Simulation summary

Within DFT (PBEsol), Al2In3P4As in R3m is found to have a reciprocal of the direction-averaged inverse hole effective mass of 0.208 mₑ, a Hill shear modulus of 35.49 GPa, a modulus of elasticity (Hill average) of 91.32 GPa, an elastic tensor component C11 of 125.5 GPa and an elastic tensor component C12 of 47.60 GPa.